Simulation summary

Within r²SCAN, W$_3$TaTi$_4$C$_4$ in Cm is found to have a shortest distance from C to its first shell of neighbours of 2.072 Å and a longest distance from C to its first shell of neighbours of 2.175 Å.